Computed values

Al2 B1 Ga3 In2 P8 (Pm)
functional: PBEsol0
remark: doubtful: it includes the strain energy of another functional's geometry
energy of mixing from InGa2AlP4 and InB2AlP4 in the Amm2 structure: 22.62 meV/atom